First-principles data

Calculations on the reaction MoO2(acac)2 → C10H13MoO6* + H* (by C-H scission; MoO2(acac)2 = bis(acetylacetonato)dioxomolybdenum) on bare Cu(111) (1.48 nm² cell, gas at 10 Pa) with transition-state theory on rev-vdW-DF2//r2SCAN+rVV10 (remark: this method missed its lab check on sticking probabilities; assumes that the H is carried off; from a constrained structure, not a true saddle; with estimated vibrations) yield a log10 of the net rate per site in s⁻¹ at 150 °C, ignoring competing reactions of 1.8, a log10 of the net rate per site in s⁻¹ at 250 °C, ignoring competing reactions of 1.3, a log10 of the net rate per site in s⁻¹ at 350 °C, ignoring competing reactions of 0.5 and a log10 of the net rate per site in s⁻¹ at 450 °C, ignoring competing reactions of 0.0. Calculations on the reaction Ru(tmm)(CO)3 → Ru(tmm)(CO)2* + CO* (Ru(tmm)(CO)3 = tricarbonyl(trimethylenemethane)ruthenium) at a full inhibitor layer of butylsilane (bound by SiH3(nBu) → SiC4H11* + ½ H2; 5.6 per nm²), less one molecule per cell, on clean TiN(100) (10 Pa gas pressure, 1.78 nm² cell) with transition-state theory on optB88-vdW//r2SCAN+rVV10 (remark: not checked against measurements; a by-product's leaving isn't counted; an unconfirmed saddle; the product can fall back, so it assumes a further step that takes 1 s; with estimated vibrations) yield a log10 of the net rate per site in s⁻¹ at 150 °C, ignoring competing reactions of -27.2, a log10 of the net rate per site in s⁻¹ at 250 °C, ignoring competing reactions of -24.6 and a log10 of the net rate per site in s⁻¹ at 350 °C, ignoring competing reactions of -22.8. Calculations on the reaction Hf(MeCp)2Me(OMe) → Hf(MeCp)2(OMe)* + Me* (Hf(MeCp)2Me(OMe) = methoxo(methyl)bis(methylcyclopentadienyl)hafnium) on HfO$_2$ (amorphous, bare surface) (10 Pa gas pressure, 1.19 nm² cell) with transition-state theory on optB88-vdW//r2SCAN+rVV10 (remark: r2SCAN+rVV10 missed its lab check on sticking probabilities; crowded by its periodic images; no saddle was found; one patch of a glass that a learned potential made; the adsorbed molecule has a nearly broken bond; the product can fall back, so it assumes a further step that takes 1 s) yield a log10 of the net rate per site in s⁻¹ at 150 °C, ignoring competing reactions of 4.1, a log10 of the net rate per site in s⁻¹ at 250 °C, ignoring competing reactions of 4.1, a log10 of the net rate per site in s⁻¹ at 350 °C, ignoring competing reactions of 3.8 and a log10 of the net rate per site in s⁻¹ at 450 °C, ignoring competing reactions of 1.3. Calculations on the reaction O-H* + Ru(acac)3 → O-Ru(acac)2* + Hacac (Ru(acac)3 = tris(acetylacetonato)ruthenium) at a full inhibitor layer of (dimethylamino)trimethylsilane (bound by SiMe3(NMe2) + H* → SiC3H9* + C2H7N; 0.7 per nm²) on methylated amorphous SiO2 (a model of SiOCH), with 2.8 Si-CH3 and 1.4 OH per nm² (1.45 nm² cell, gas at 10 Pa) with transition-state theory on optB88-vdW//r2SCAN+rVV10 (remark: not checked against measurements; an unconfirmed saddle; crowded by its periodic images; one patch of a glass that a learned potential made; the separated products may be too high; the slab may have a lower form; with estimated vibrations) yield a log10 of the net rate per site in s⁻¹ at 150 °C, ignoring competing reactions of -12.4, a log10 of the net rate per site in s⁻¹ at 250 °C, ignoring competing reactions of -8.4 and a log10 of the net rate per site in s⁻¹ at 350 °C, ignoring competing reactions of -7.0. Calculations on the reaction SiH2I2 → SiH2I* + I* at a full inhibitor layer of aniline (bound by aniline → C6H6N* + ½ H2; 2.7 per nm²), less one molecule per cell, on clean W(110) (10 Pa gas pressure, 1.48 nm² cell) with transition-state theory on optB88-vdW//r2SCAN+rVV10 (remark: not checked against measurements; an upper limit; its electronic state is in doubt; with estimated vibrations) yield a log10 of the net rate per site in s⁻¹ at 250 °C, ignoring competing reactions of 4.1, a log10 of the net rate per site in s⁻¹ at 400 °C, ignoring competing reactions of 4.1 and a log10 of the net rate per site in s⁻¹ at 550 °C, ignoring competing reactions of 4.0.